Simulation summary

LDA predicts that the (100) surface of Sc3Ga2N5 [C2/m] (7.0 Å film) has an ionization energy of 5.02 eV.
SCAN predicts that a 2D sheet of monoclinic Sb₄Se₃Te₃ [C2/m] (1-layer slab) has an ionization energy of 5.23 eV.